| compound | space group | system | method | remark | result |
|---|---|---|---|---|---|
| a 5-atom Ag cluster on Ru(0001), with a full layer of H in fcc hollows | - | lowest flat-lying form | r²SCAN+rVV10 | - | shortest intracluster Ag–Ag distance 2.74 angstrom; minimum distance to surface H atoms 2.08 angstrom; net atomic charge summed over the cluster, Bader method 0.66 e; cluster net spin magnetic moment from Hirshfeld analysis 0.0 Bohr magnetons; adhesion energy relative to the free cluster frozen in its supported geometry (positive = bound) 5.01 eV |
| an isolated pair of neutral Be and C atoms | - | lowest electronic state found, positive if the C end is positive | scalar-relativistic r²SCAN | - | dipole moment at a separation of 0.05 Å -0.05 D; dipole moment at a separation of 0.07 Å -0.11 D; dipole moment at a separation of 0.1 Å -0.23 D; dipole moment at a separation of 0.125 Å -0.33 D; dipole moment at a separation of 0.15 Å -0.44 D; dipole moment at a separation of 0.2 Å -0.66 D |
| diamond cubic Si | - | (Au_Si + C_i) complex, charge -2, spin 1/2, about Cs symmetry, nucleus: Si with 1 C at 1.82 Å, 3 Si at 2.34 to 2.49 Å and 1 Au at 2.52 Å, 1.82 Å from the atom with the most spin | r²SCAN on HSE06 geometries | another electronic state than HSE06's | spin density integrated over the atom's Voronoi cell 0.007 electrons |
| antipolar HfO2 (orthorhombic, Pbca, No. 61) with cation-site occupancies of 6.25% Gd and 3.12% Si and a compensating O-site vacancy fraction of 1.56% | - | zero stress, one Hf29Gd2SiO63 special quasirandom structure (SQS) | r²SCAN | not checked against measurements | relative energy with respect to the ferroelectric Pca2_1 phase -7.4 meV per formula unit |
| Pca2_1 Hf0.5Zr0.5O2 (100) slab in vacuum (6 cation layers) | - | polar along c, Hf and Zr ordered in alternate layers, after adsorption of 1 HF on each face of the 26 Å² cell | r²SCAN+rVV10 | not checked against measurements | avg. F bond length (F CN = 2, negative polar face) 2.11 angstrom; avg. F Bader charge (bound to 2 cations, negative polar face) -0.75 e; avg. O bond length (O CN = 2, negative polar face) 1.99 angstrom; avg. O Bader charge (bound to 2 cations, negative polar face) -1.22 e; avg. O bond length (O CN = 3, negative polar face) 2.13 angstrom; avg. O Bader charge (bound to 3 cations, negative polar face) -1.34 e |
| clean (110) facet of Mo | - | reaction [C5H7O2]* + MoCp2H2 → H* + [C5H7O2]MoH(C5H5)2* (MoCp2H2 = bis(cyclopentadienyl)dihydridomolybdenum) at a full inhibitor layer of acetylacetone (enol) (bound by Hacac → C5H7O2* + ½ H2; 3.3 per nm²), less one molecule per cell,, 1.54 nm² of surface per supercell | r²SCAN+rVV10 | not checked against measurements; from a constrained structure, not a true saddle | transition-state energy relative to the separated reactants 4.39 eV; barrier height measured from the adsorbed state 5.22 eV |
| a-HfO2 (6.7 OH/nm²) | - | reaction [C6H13S]* + HfCl4 → Cl* + [C6H13S]HfCl3 at a full inhibitor layer of hexanethiol (bound by HexSH + OH* → C6H13S* + H2O; 4.2 per nm²), cell footprint 1.19 nm², gas pressure set to 10 Pa | transition-state theory on ωB97M-V//r²SCAN+rVV10 | not checked against measurements; from a constrained structure, not a true saddle; in the adsorbed product the ligand only bridges to the surface; one patch of a glass that a learned potential made; other bonds change too; the separated products may be too high; the top may be a constrained point on the way into the layer; with estimated vibrations | log10 of the site-normalised net rate (s⁻¹) at 150 °C, parallel reactions not considered -2.8; log10 of the site-normalised net rate (s⁻¹) at 250 °C, parallel reactions not considered -2.5; log10 of the site-normalised net rate (s⁻¹) at 350 °C, parallel reactions not considered -2.3 |
| clean, flat fcc Al(100) surface | - | slab cell with in-plane area A = 128 Å^2 | PBEsol + Boltzmann transport | the same calculation in r2SCAN missed its lab check | non-specularity 1 − p of electron scattering (0 if specular) 0.071; excess resistivity × film thickness per surface, thick-film limit 0.75 μΩ cm nm; 1 - p, unrelaxed (0 for a specular surface) 0.068; fully diffuse value of one surface's contribution to (ρ − ρ_0)d in a thick film 10.59 μΩ cm nm |
| pair of neutral Li and Sc atoms in vacuum | - | most stable electronic state found, E = 0 for the dissociated atoms | scalar-relativistic LDA | not checked against measurements | two-body interaction energy at 1.3 Å separation 5.055 eV; two-body interaction energy at 1.4 Å separation 3.301 eV; two-body interaction energy at 1.5 Å separation 2.186 eV; two-body interaction energy at 1.6 Å separation 1.435 eV; two-body interaction energy at 1.8 Å separation 0.433 eV; two-body interaction energy at 2 Å separation -0.232 eV |
| H-free amorphous silicon oxycarbide with 9 at.% C (Si42C10O64 model) | - | one H2O molecule, guest stationary in the most stable position of one cell, its centre 2.11 Å from the nearest atom of the empty glass, nearest guest–host pair O–Si at 1.85 Å | r²SCAN+rVV10 | the glass is a bond-switching model; for the intact gas, which may also react with the glass | guest harm. vib. freq. (7th highest, glass fixed) 370 1/cm; guest harm. vib. freq. (8th highest, glass fixed) 330 1/cm; guest harm. vib. freq. (9th highest, glass fixed) 200 1/cm |
| reaction Si3H8* → SiH3SiH2SiH2* + H* on Si-terminated ZrSi2(021) (axes c < a < b) | - | - | RPBE//rev-vdW-DF2 | - | E_a,app (from the gas-phase reactant) 0.60 eV |
| a-Al2O3 (7.2 OH/nm²) | - | reaction [C2H3O2]* + Mo(cht)(CO)3 → [C2H3O2]Mo(cht)(CO)2* + CO (Mo(cht)(CO)3 = tricarbonyl(cycloheptatriene)molybdenum) at a full inhibitor layer of acetic acid (bound by AcOH + OH* → C2H3O2* + H2O; 5.4 per nm²), less one molecule per cell,, cell footprint 1.11 nm², gas pressure set to 10 Pa | transition-state theory on HSE06-D3(BJ)//r²SCAN+rVV10 | not checked against measurements; from a constrained structure, not a true saddle; one patch of a glass that a learned potential made; the reference layer relaxed to a lower form; the slab has a lower form; with estimated vibrations | log10 of the site-normalised net rate (s⁻¹) at 150 °C, parallel reactions not considered -13.8; log10 of the site-normalised net rate (s⁻¹) at 250 °C, parallel reactions not considered -11.6; log10 of the site-normalised net rate (s⁻¹) at 350 °C, parallel reactions not considered -10.1 |
| a 5-layer stack of BN in Ab Ca Ac Ca Ac stacking | - | sites lettered from the bottom, anions in capitals | HSE06 on r²SCAN+rVV10 geometries | not checked against measurements | VBM relative to the vacuum level above (at 0.93 of the way from Γ to K) -6.618 eV; layer-resolved VBM weight (layer 1, numbered bottom to top) 1 %; layer-resolved VBM weight (layer 2, numbered bottom to top) 12 %; layer-resolved VBM weight (layer 3, numbered bottom to top) 28 %; layer-resolved VBM weight (layer 4, numbered bottom to top) 36 %; layer-resolved VBM weight (layer 5, numbered bottom to top) 24 % |
| otherwise H-passivated Si(001)-2×1 surface | - | reaction SiH4(g) → SiH3* + H* (dissociative adsorption; SiH3 goes to the Ge atom and H to the Si atom) at the two atoms of one dimer (bare Si and bare Ge), slab model with a 2.36 nm² lateral cell | transition-state theory on r²SCAN+rVV10 | this method missed its lab check on barriers | log10 of the gas-surface reaction rate in s⁻¹ per free site at a reactant gas pressure of 1 Torr and 400 °C 3.2; log10 of the gas-surface reaction rate in s⁻¹ per free site at a reactant gas pressure of 1 Torr and 600 °C 3.2; log10 of the gas-surface reaction rate in s⁻¹ per free site at a reactant gas pressure of 1 Torr and 800 °C 3.2; log10 of the gas-surface reaction rate in s⁻¹ per free site at a reactant gas pressure of 1 Torr and 1000 °C 3.3; base-10 logarithm of the rate constant (s⁻¹) at 400 °C, with the adsorbed state as the initial state 10.2; base-10 logarithm of the rate constant (s⁻¹) at 600 °C, with the adsorbed state as the initial state 10.7 |
| Hf0.5Zr0.5O2:(Ga,Ta) in the polar Pca2₁ phase, on 3.12% and 3.12% of cation sites respectively | - | fully relaxed, one Hf15Zr15GaTaO64 SQS, uniform shift-across (SA) switching path through Pbcm, O passing through the cation planes | HSE06 on r²SCAN+rVV10 geometries | - | theoretical energy band gap (at the transition state) 5.3 eV |
| pair of neutral Si and Ca atoms in vacuum | - | most stable electronic state found, E = 0 for the dissociated atoms | scalar-relativistic CCSD(T) | not checked against measurements | two-body interaction energy at 1.6 Å separation 7.749 eV; two-body interaction energy at 1.8 Å separation 4.039 eV; two-body interaction energy at 2 Å separation 2.123 eV; two-body interaction energy at 2.2 Å separation 0.349 eV; two-body interaction energy at 2.4 Å separation -0.691 eV |
| low quartz (SiO2) | - | point defect K_i, overall spin moment 1 μB when the defect charge is 0, 0 μB when it is -1, metastable arrangement when it is 0 | r²SCAN | one charge is never the lowest (negative U); such energies were too low in their lab check | E_em^vert (e⁻ capture, initial q = 0) 0.17 eV; vertical absorption energy for exciting an electron from the defect at charge -1 to the conduction band 4.39 eV; vertical emission energy for radiative hole capture at charge state -1 2.22 eV; vertical optical ionization energy, hole to the valence band, initial charge state 0 6.44 eV |
| an adatom of Sb on free-standing monolayer 1T-HfSe2 | - | - | rev-vdW-DF2 | such values missed their lab check | trap level E_t − E_v (+2/+1) -0.32 eV; trap depth E_c − E_t (+2/+1) 0.89 eV; (+2/+1) transition level referenced to vacuum -6.01 eV |
| tetragonal B1 C2 Sc2 | I4/mmm | r2SCAN-relaxed structure | GGA-PBEsol | - | product of bulk resistivity and electron mean free path for current along a, with constant mean free path 19.8 ×10⁻¹⁶ Ω m²; c-axis ρ₀λ figure of merit in the constant-mean-free-path approximation 10.2 ×10⁻¹⁶ Ω m²; ρ_0λ from the directionally averaged conductivity in the constant-mean-free-path approximation 15.1 ×10⁻¹⁶ Ω m² |
| gaseous Rh(Me-amd)(CO)2 | - | name: dicarbonyl(N,N'-dimethylacetamidinato)rhodium | binary-encounter-Bethe (BEB) theory on Hartree-Fock orbitals with an ωB97M-V threshold | not checked against measurements; Hartree-Fock's electronic state may differ from DFT's | total electron-impact ionization cross section at 50 eV 21.7 Å²; total electron-impact ionization cross section at 70 eV 23.7 Å²; total electron-impact ionization cross section at 100 eV 23.8 Å²; total electron-impact ionization cross section at 200 eV 19.7 Å²; total electron-impact ionization cross section at 500 eV 12.0 Å²; total electron-impact ionization cross section at 1000 eV 7.38 Å² |
| the reaction CCHCHCHCCHCH2CO* + O* → CCHCHCHCCCH2CO* + OH* on Rh(211) | - | - | rev-vdW-DF2 | - | transition-state C–H bond length for the bond being broken 1.37 angstrom; d_TS(H-O), forming bond 1.24 angstrom; ν‡ (magnitude of the imaginary frequency, fixed slab) 1422 1/cm; q_ads(TS), net Bader charge -1.31 e; zero-point vibrational energy correction to the forward reaction barrier -0.15 eV |
| a-InGaZnO4 cooled at a rate of 270 × 10¹² K/s | - | O atom (bonded to 2 In and 1 Zn; 2.68 Å from the defect) at interstitial H (charge -1; as a hydroxyl; nearest metals Zn at 2.4 Å, Zn at 2.5 Å, In at 2.7 Å, In at 2.8 Å and Ga at 3.2 Å) | LAK on r²SCAN geometries | such values missed their lab check; a learned potential made the glass; metals trap two of the electrons, and in HSE06 such forms are almost never as stable as charge +1 | ¹⁷O quadrupolar coupling constant C_Q 4.07 MHz |
| amorphous indium zinc oxide with an atomic In:Zn ratio of 1:1 | - | O atom (of a hydroxyl; neighbours Zn at 2.02 Å (which has 4 O), In at 2.21 Å (6 O), Zn at 2.27 Å (5 O); H at 0.990 Å; 0.99 Å from the defect) at interstitial H (charge +1; as a hydroxyl; nearest metals Zn at 2.4 Å, In at 2.5 Å, Zn at 2.6 Å, In at 2.6 Å and In at 2.7 Å), spectral broadening 1 eV, measured ZnO peak used as the energy calibration standard | r²SCAN with a full core hole | not checked against measurements; a learned potential made the glass | σ_peak (O K-edge absorption, 1st of 2 peaks) 1.16 Mb; O K-edge XANES peak height (absolute cross section, 2nd of 2 peaks) 1.05 Mb |
| atomic F adlayer on Mo/N-terminated β-Mo2N(001) | - | slab area 1.08 × 10⁻¹⁴ cm² per cell | optB88-vdW//rev-vdW-DF2 | not checked against measurements; lies above a mixture of thinner and denser layers in rev-vdW-DF2 | average formation energy per adsorbate at a coverage of 7.4 nm⁻², relative to gas-phase F2 -4.03 eV |